{"compound": "gallium niobate", "space_group": "I-4", "system": "uniaxial strain ∥ [110]: -1%", "method": "DFT-PBEsol", "minimum optical phonon frequency ω_min at the Γ point (imaginary modes negative) [cm^-1]": 18.49, "average high-frequency dielectric constant": 2.462, "isotropically averaged refractive index n(λ → ∞)": 1.569}
{"compound": "Hg3La2Ba", "space_group": "P4/mmm", "system": "same cell size and shape as CaLa2Hg3", "method": "DFT-PBEsol", "minimum optical phonon frequency ω_min at the Γ point (imaginary modes negative) [cm^-1]": 44.99}
{"compound": "Pt2TiSSe5", "space_group": "P3m1", "method": "r2SCAN+D3(BJ)", "minimum optical phonon frequency ω_min at the Γ point (imaginary modes negative) [cm^-1]": 23.10}
{"compound": "Al3Cu", "space_group": "Pm-3n", "method": "SOGGA11", "minimum optical phonon frequency ω_min at the Γ point (imaginary modes negative) [cm^-1]": 58.94}